LuCuTe₂ [R3m, rhombohedral] / Boltzmann transport at a constant relaxation time (r2SCAN's bands fitted to HSE06's, with spin-orbit coupling) / power factor S²σ at optimal electron doping at 600 K for a relaxation time of 10 fs: 38.4 μW/(cm K²) / peak thermoelectric power factor (PF) for electrons along the most favorable axis at 600 K with a constant relaxation time of 10 fs: 48.1 μW/(cm K²) / p-type power factor maximised over carrier concentration at 600 K for a 10 fs scattering time: 11.4 μW/(cm K²) / p-type PF_max (best axis, 600 K, τ = 10 fs): 13.5 μW/(cm K²) / electron conductivity effective mass m*c (n = 10²⁰ cm⁻³, T = 600 K): 0.44 m_0 / CRTA Seebeck coefficient α at an n-type carrier density of 10²⁰ cm⁻³ and 600 K: -226 μV/K
Th₂Sb₂AsS [P4/nmm, tetragonal] / r2SCAN+rVV10 / net magnetic moment μ: 0.0 μB/atom